Calculated properties

r2SCAN+rVV10 gives the reaction BCl3(g) + H* → BCl2* + HCl(g) (exchange with a surface group; the two bonds swap partners) at a surface Si atom on H-covered Si(110) (1.25 nm² cell) (remark: not checked against measurements) an E_ads before reaction (negative = bound) of -0.27 eV, a reaction energy from separated reactants to separated products of 0.84 eV, a ΔE_rxn from the separated reactants to the adsorbed products, prior to desorption of 0.69 eV and an energy cost of desorbing the gaseous product from the surface of 0.15 eV.
rev-vdW-DF2//r2SCAN+rVV10 gives the reaction O-SiMe3* + AlMe3 → O-AlMe2* + SiMe4 (inhibitor's displacement; following O-H* + SiMe3(NMe2) → O-SiMe3* + HNMe2; the grafted Si is bonded to one O of the surface) on α-cristobalite SiO2(101) with 4.9 single silanols per nm² (1.63 nm² cell) (remark: not checked against measurements) an E_ads before reaction (negative = bound) of -1.01 eV, a reaction energy from separated reactants to separated products of -0.84 eV, a reaction energy at the most stable site found, from separated reactants to separated products of -1.01 eV, a ΔE_rxn from the separated reactants to the adsorbed products, prior to desorption of -1.20 eV and an energy cost of desorbing the gaseous product from the surface of 0.37 eV.
RPBE//r2SCAN+rVV10 gives the reaction SiH4(g) → SiH3* + H* (dissociative adsorption; SiH3 goes to the In adatom and H to the In rest atom) at an adatom and the nearest rest atom (bare In and bare In) on clean InN(0001) with a 2×2 In-adatom reconstruction (1.30 nm² cell) (remark: not checked against measurements; its electronic state is in doubt) an E_ads before reaction (negative = bound) of 0.13 eV.
r2SCAN+rVV10 gives the reaction SiHCl3(g) → SiCl3* + H* (dissociative adsorption; SiCl3 goes to the C atom and H to the Si atom) at an atom of a step's edge and the lower terrace's nearest (bare C and bare Si) on 4H-SiC(0001) with bilayer-height steps and H termination away from the reaction site (2.62 nm² cell) (remark: not checked against measurements) an E_ads before reaction (negative = bound) of -0.38 eV and an E_rxn (product vs. separated reactants) of -2.55 eV.
HSE06-D3(BJ)//r2SCAN+rVV10 predicts that the ligand transfer F* + GeCl4 → Cl* + GeFCl3, which hands Cl to a top Zn atom (originally bonded to 4 F and 1 O) on fluorinated wurtzite ZnO(10-10), with 11.9 F per nm² (1.34 nm² cell) (remark: not checked against measurements; the surface is metastable, as it has a lower form) has an E_ads before reaction (negative = bound) of -0.59 eV, a reaction energy from the separated reactants to the separated products of -0.47 eV, a ΔE_rxn (separated reactants → adsorbed products, before desorption) of -0.97 eV and a desorption energy of the gaseous reaction product of 0.50 eV.
HSE06-D3(BJ)//r2SCAN+rVV10 with a CCSD(T) cluster correction predicts that the etch step (*Ge)(*GeH)2GeH + HF(g) → (*Ge)(*GeH)2GeF + H2(g) (HF replacing H) on Ge(110), with one H on each top Ge atom (1.36 nm² cell) (remark: not checked against measurements) has an adsorption energy E_ads before reaction (negative = exothermic) of -0.09 eV, a reaction energy from separated reactants to separated products of -0.25 eV, a ΔE (separated reactants → adsorbed products) of -0.30 eV and an energy required to desorb the volatile reaction product of 0.05 eV.
HSE06-D3(BJ)//r2SCAN+rVV10 predicts that the reaction SiH2Cl2(g) → SiH2Cl* + Cl* (dissociative adsorption; the two halves go to facing atoms of two dimer rows) at whichever two nearby dimer atoms give the lowest path (bare Ge and bare Ge) on silicon (001) with a three-layer germanium overlayer and a clean (2×1) surface (2.36 nm² cell) (remark: not checked against measurements) has an E_ads before reaction (negative = bound) of -0.62 eV and an E_rxn (product vs. separated reactants) of -1.27 eV.
HSE06-D3(BJ)//r2SCAN+rVV10 predicts that the etch step CH3F(g) → CH3 (on 1 N) + F (on 1 Si) (CH3F breaking its C-F bond) on bare β-Si3N4(0001) (1.50 nm² cell) (remark: not checked against measurements; the surface is metastable, as it has a lower form) has an adsorption energy E_ads before reaction (negative = exothermic) of -1.11 eV and an energy of reaction (infinitely separated reactants to product) of -4.44 eV.
HSE06-D3(BJ)//r2SCAN+rVV10 predicts that the reaction OH* + aniline → NHPh* + H2O (surface group's replacement) on hydroxylated (1̄11) surface of monoclinic HfO₂, bearing 2.3 terminal and 2.3 bridging OH groups per square nanometre (1.31 nm² cell) (remark: not checked against measurements) has an E_ads before reaction (negative = bound) of -1.67 eV, a reaction energy from separated reactants to separated products of 0.02 eV, a reaction energy at the most stable site found, from separated reactants to separated products of -0.04 eV, a ΔE_rxn from the separated reactants to the adsorbed products, prior to desorption of -1.07 eV and an energy cost of desorbing the gaseous product from the surface of 1.09 eV.
ωB97M-V//r2SCAN+rVV10 gives the ligand transfer O* + BF3 → O-BF2* + F*, which hands F to a top Mo atom (originally bonded to 6 O) on adsorbate-free α-MoO₃(010) (1.29 nm² cell) (remark: not checked against measurements; the slab may be too thin) an E_ads before reaction (negative = bound) of -0.26 eV.
HSE06-D3(BJ)//r2SCAN+rVV10 gives the reaction SiH4(g) + Cl* → H* + SiH3Cl(g) (exchange with a surface group; the two bonds swap partners) at a surface Sn atom next to Ge on Ge(001) surface with a 2×1 surface unit cell and Cl termination (2.56 nm² cell) (remark: not checked against measurements) an E_ads before reaction (negative = bound) of -0.23 eV, a reaction energy from separated reactants to separated products of -0.05 eV, a ΔE_rxn from the separated reactants to the adsorbed products, prior to desorption of -0.23 eV and an energy cost of desorbing the gaseous product from the surface of 0.18 eV.
rev-vdW-DF2//r2SCAN+rVV10 predicts that the reaction O-H* + Sn(NMe2)4 → O-Sn(NMe2)3* + HNMe2 (first ligand exchange) on hydroxylated rutile SnO₂(110) with 4.7 terminal and 4.7 bridging OH groups per nm² (1.29 nm² cell) (remark: not checked against measurements; sensitive to the slab's thickness) has an E_ads before reaction (negative = bound) of -0.81 eV.
ωB97M-V//r2SCAN+rVV10 predicts that the reaction O-H* + GaMe3 → O-GaMe2* + CH4 (first ligand exchange) on hydroxylated monoclinic ZrO2(-111), with 2.3 terminal OH, 2.3 bridging OH and 2.3 H2O per nm² (1.33 nm² cell) (remark: not checked against measurements; other bonds change too) has an E_ads before reaction (negative = bound) of -1.10 eV.
RPBE//r2SCAN+rVV10 gives the reaction O-H* + HfI4 → O-HfI3* + HI (first ligand exchange) on α-Al₂O₃(0001), hydroxylated, 15.3 bridging OH groups/nm² (1.37 nm² cell) (remark: not checked against measurements; a more strongly bound state lies off this path) an E_ads before reaction (negative = bound) of -0.12 eV.